Simulation summary

RuTi (Pm-3m), Y migration by the vacancy mechanism, on Ti's site, paired with a vacancy of Ti / RPBE on r²SCAN geometries (remark: the same calculation in r2SCAN missed its lab check; an upper bound) / activation energy of diffusion at a fixed vacancy concentration 2.26 eV
reaction 3/2 [Cu(iPr-amd)]2(g) + 4 Al(CH3)3(g) → Cu3Al(s) + 3 Al(iPr-amd)(CH3)2(g) + 3 C2H4(g) + 3 H2(g), iPr-amd: N,N'-diisopropylacetamidinate / ωB97M-V with measured sublimation enthalpies and rev-vdW-DF2's formation energy of the solid (remark: this method missed its lab check) / reaction enthalpy at 298 K -3.82 eV